Si-O bond breaking by the HF/H$_{3}$O⁺ pair in the water-solvated Si(OSiH$_{3}$)$_{2}$(CH$_{3}$)-OSiH$_{3}$ cluster model of a low-dielectric-constant organosilicate, 3 further explicit waters, etchant at 1 mol/L, its parts already together, associative path by r2SCAN-D4/SMD//B3LYP-D4 (remark: this method missed its lab check) => Gibbs energy of the reactant complex relative to the separated reactants (25 °C) 31.1 kJ/mol, Gibbs energy of the first transition state relative to the separated reactants (Si-F forms and 2 H transfers, 25 °C) 83.5 kJ/mol, Gibbs energy of the first intermediate relative to the separated reactants (adduct, 25 °C) 82.0 kJ/mol, Gibbs energy of the second intermediate relative to the separated reactants (adduct, 25 °C) 61.3 kJ/mol, Gibbs energy of the product complex relative to the separated reactants (25 °C) 26.5 kJ/mol
the aqueous cleavage of the Si-Si bond of Si(SiH3)(OH)2-SiH3 (a cluster model of silicon) by HF2⁻, 6 further explicit waters, etchant at 1 mol/L, associative path by r2SCAN-D4/SMD//B3LYP-D4 (remark: this method missed its lab check) => Gibbs energy of the reactant complex relative to the separated reactants (25 °C) 12.1 kJ/mol, Gibbs energy of the first transition state relative to the separated reactants (Si-F forms, 25 °C) 41.9 kJ/mol, Gibbs energy of the first intermediate relative to the separated reactants (adduct, 25 °C) 32.3 kJ/mol, Gibbs energy of the second transition state relative to the separated reactants (Si-Si breaks, 25 °C) 53.3 kJ/mol, Gibbs energy of the second intermediate relative to the separated reactants (with the bond broken and a new group on the center, 25 °C) 28.2 kJ/mol, Gibbs energy of the third transition state relative to the separated reactants (H transfer, 25 °C) 22.2 kJ/mol
aqueous Si(GeH$_{3}$)(OH)F-GeH$_{3}$ + HF reaction (Si–Ge cleavage, SiGe cluster model), 3 further explicit waters, etchant at 1 mol/L, associative path by ωB97M-V/SMD//B3LYP-D4 (remark: this method missed its lab check) => Gibbs energy of the reactant complex relative to the separated reactants (25 °C) 18.9 kJ/mol, Gibbs energy of the first transition state relative to the separated reactants (Si-F forms and 2 H transfers, 25 °C) 38.8 kJ/mol, Gibbs energy of the first intermediate relative to the separated reactants (adduct, 25 °C) 25.4 kJ/mol, Gibbs energy of the second transition state relative to the separated reactants (Si-Ge breaks, 25 °C) 57.1 kJ/mol, Gibbs energy of the second intermediate relative to the separated reactants (with the bond broken and a new group on the center, 25 °C) 42.0 kJ/mol, Gibbs energy of the product complex relative to the separated reactants (25 °C) -95.0 kJ/mol
wet hydrolysis step breaking the Si–C bond of SiF$_{3}$–CH$_{2}$F, a low-k film cluster model with or without prior plasma exposure, 3 further explicit waters, in pure water, associative path by ωB97M-V/SMD//B3LYP-D4 (remark: this method missed its lab check) => Gibbs energy of the reactant complex relative to the separated reactants (25 °C) 25.3 kJ/mol, Gibbs energy of the first transition state relative to the separated reactants (Si-O forms and H transfer, 25 °C) 36.9 kJ/mol, Gibbs energy of the intermediate relative to the separated reactants (adduct, 25 °C) 4.0 kJ/mol, Gibbs energy of the second transition state relative to the separated reactants (Si-C breaks and H transfer, 25 °C) 130.2 kJ/mol, Gibbs energy of the product complex relative to the separated reactants (25 °C) -97.4 kJ/mol
Si–Ge oxidation by H$_{2}$O$_{2}$(aq) in SiGe modeled as the Si(OH)$_{3}$-Ge(GeH$_{3}$)$_{3}$ cluster, 3 further explicit waters, etchant at 1 mol/L, multistep oxidation by PBE0-D3(BJ)/SMD//B3LYP-D4 (remark: this method missed its lab check) => Gibbs energy of the reactant complex relative to the separated reactants (25 °C) 8.6 kJ/mol, Gibbs energy of the intermediate relative to the separated reactants (adduct, 25 °C) 69.5 kJ/mol, Gibbs energy of the second transition state relative to the separated reactants (Ge-O forms, Si-Ge breaks, O-O breaks and H transfer, 25 °C) 76.2 kJ/mol, Gibbs energy of the product complex relative to the separated reactants (25 °C) -429.0 kJ/mol
aqueous-phase reaction of F⁻/NH$_{4}$⁺ with the low-k OSG model cluster Si(CH$_{3}$)$_{2}$(OH)–OSiH$_{3}$ that breaks the Si–O bond, 3 further explicit waters, etchant at 1 mol/L, its parts already together, associative path by PBE0-D3(BJ)/SMD//B3LYP-D4 (remark: this method missed its lab check) => Gibbs energy of the reactant complex relative to the separated reactants (25 °C) 15.7 kJ/mol, Gibbs energy of the first transition state relative to the separated reactants (Si-F forms, 25 °C) 68.8 kJ/mol, Gibbs energy of the intermediate relative to the separated reactants (adduct, 25 °C) 61.9 kJ/mol, Gibbs energy of the second transition state relative to the separated reactants (Si-O breaks, 25 °C) 75.7 kJ/mol, Gibbs energy of the product complex relative to the separated reactants (25 °C) 28.9 kJ/mol
aqueous reaction of the HF$_{2}$⁻ ion with B(OH)$_{2}$-OSi(OH)$_{3}$ (a model cluster for borosilicate glass) that breaks the B–O bond, 2 further explicit waters, etchant at 1 mol/L, associative path by ωB97M-V/C-PCM//B3LYP-D4 (remark: this method missed its lab check) => Gibbs energy of the reactant complex relative to the separated reactants (25 °C) -1.5 kJ/mol, Gibbs energy of the first transition state relative to the separated reactants (B-F forms, 25 °C) 52.6 kJ/mol, Gibbs energy of the intermediate relative to the separated reactants (adduct, 25 °C) 1.2 kJ/mol, Gibbs energy of the second transition state relative to the separated reactants (B-O breaks and H transfer, 25 °C) 32.5 kJ/mol, Gibbs energy of the product complex relative to the separated reactants (25 °C) -18.8 kJ/mol
aqueous-phase Si–N bond scission by F⁻/NH$_{4}$⁺ in the SiN_x model cluster Si(NH$_{2}$)(OH)$_{2}$-N(SiH$_{3}$)$_{2}$, 3 further explicit waters, etchant at 1 mol/L, its parts already together, associative path by ωB97M-V/SMD//B3LYP-D4 (remark: this method missed its lab check) => Gibbs energy of the reactant complex relative to the separated reactants (25 °C) 23.7 kJ/mol, Gibbs energy of the first transition state relative to the separated reactants (Si-F forms and H transfer, 25 °C) 48.9 kJ/mol, Gibbs energy of the first intermediate relative to the separated reactants (adduct, 25 °C) -0.8 kJ/mol, Gibbs energy of the second transition state relative to the separated reactants (Si-O forms and H transfer, 25 °C) 38.5 kJ/mol, Gibbs energy of the second intermediate relative to the separated reactants (adduct, 25 °C) 13.5 kJ/mol, Gibbs energy of the third transition state relative to the separated reactants (H transfer, 25 °C) 33.4 kJ/mol
Ge–Ge bond-breaking reaction of NH$_{4}$⁺/HF$_{2}$⁻ with Ge(GeH$_{3}$)$_{2}$(OH)-GeH$_{3}$, a cluster model for germanium, in water, 3 further explicit waters, etchant at 1 mol/L, its parts already together, direct path with no adduct by ωB97M-V/SMD//B3LYP-D4 (remark: this method missed its lab check) => Gibbs energy of the reactant complex relative to the separated reactants (25 °C) 18.2 kJ/mol, Gibbs energy of the first transition state relative to the separated reactants (Ge-F forms, Ge-Ge breaks and H transfer, 25 °C) 128.1 kJ/mol, Gibbs energy of the intermediate relative to the separated reactants (with the bond broken and a new group on the center, 25 °C) 118.9 kJ/mol, Gibbs energy of the second transition state relative to the separated reactants (2 H transfers, 25 °C) 125.7 kJ/mol, Gibbs energy of the product complex relative to the separated reactants (25 °C) 10.6 kJ/mol
Ge–H bond cleavage in the germanium cluster model GeH(GeH$_{3}$)$_{2}$-H by NH$_{2}$O⁻ in aqueous solution, 3 further explicit waters, etchant at 1 mol/L, associative path by PBE0-D3(BJ)/SMD//B3LYP-D4 (remark: this method missed its lab check) => Gibbs energy of the reactant complex relative to the separated reactants (25 °C) 20.1 kJ/mol, Gibbs energy of the intermediate relative to the separated reactants (adduct, 25 °C) 67.8 kJ/mol, Gibbs energy of the second transition state relative to the separated reactants (Ge-H breaks and 2 H transfers, 25 °C) 117.6 kJ/mol, Gibbs energy of the product complex relative to the separated reactants (25 °C) 38.6 kJ/mol
wet-etch step in which HF in water breaks the Si-C bond of the SiC or SiCO model cluster Si(OH)$_{3}$-CH$_{2}$SiH$_{3}$, 6 further explicit waters, etchant at 1 mol/L, dissociative path by LC-ωPBE-D3(BJ)/SMD//B3LYP-D4 (remark: this method missed its lab check) => Gibbs energy of the reactant complex relative to the separated reactants (25 °C) 18.6 kJ/mol, Gibbs energy of the first transition state relative to the separated reactants (H transfer, 25 °C) 155.0 kJ/mol, Gibbs energy of the first intermediate relative to the separated reactants (with the bond whole, 25 °C) 148.1 kJ/mol, Gibbs energy of the second transition state relative to the separated reactants (Si-C breaks and 2 H transfers, 25 °C) 165.5 kJ/mol, Gibbs energy of the second intermediate relative to the separated reactants (with the bond broken and nothing in its place, 25 °C) 136.1 kJ/mol, Gibbs energy of the product complex relative to the separated reactants (25 °C) -66.6 kJ/mol
Cd–Te oxidation by Br$_{2}$(aq) in CdTe modeled as the Cd(OH)(H$_{2}$O)$_{2}$-TeH cluster, 3 further explicit waters, etchant at 1 mol/L, multistep oxidation by LC-ωPBE-D3(BJ)/SMD//B3LYP-D4 (remark: this method missed its lab check; a structure keeps a stray imaginary mode; includes the metal's uptake of water; the metal may hold too few waters) => Gibbs energy of the reactant complex relative to the separated reactants (25 °C) 8.7 kJ/mol, Gibbs energy of the first intermediate relative to the separated reactants (with the bond whole and no new group other than water on the metal, 25 °C) -87.8 kJ/mol, Gibbs energy of the second intermediate relative to the separated reactants (with the bond whole and no new group other than water on the metal after the oxidant has split, 25 °C) -133.8 kJ/mol, Gibbs energy of the third intermediate relative to the separated reactants (with the bond whole and no new group other than water on the metal after the oxidant has split, 25 °C) -162.2 kJ/mol, Gibbs energy of the product complex relative to the separated reactants (25 °C) -208.7 kJ/mol
rupture of the silicon–oxygen bond of the low-k organosilicate model compound Si(CH$_{3}$)$_{2}$(OH)-OSi(OH)$_{3}$ by the F⁻ anion in an aqueous medium, 3 further explicit waters, etchant at 1 mol/L, associative path by ωB97M-V/SMD//B3LYP-D4 (remark: this method missed its lab check) => Gibbs energy of the reactant complex relative to the separated reactants (25 °C) 5.5 kJ/mol, Gibbs energy of the intermediate relative to the separated reactants (adduct, 25 °C) 52.8 kJ/mol, Gibbs energy of the second transition state relative to the separated reactants (Si-O breaks, 25 °C) 70.0 kJ/mol, Gibbs energy of the product complex relative to the separated reactants (25 °C) 32.5 kJ/mol
the aqueous cleavage of the Ge-H bond of GeH2(SiH3)-H (a cluster model of SiGe) by water (helped by H3PO4), 3 further explicit waters, etchant at 1 mol/L, direct path with no adduct by r2SCAN-D4/SMD//B3LYP-D4 (remark: this method missed its lab check) => Gibbs energy of the reactant complex relative to the separated reactants (25 °C) 28.1 kJ/mol, Gibbs energy of the transition state relative to the separated reactants (Ge-O forms, Ge-H breaks and 2 H transfers, 25 °C) 140.7 kJ/mol, Gibbs energy of the product complex relative to the separated reactants (25 °C) 29.2 kJ/mol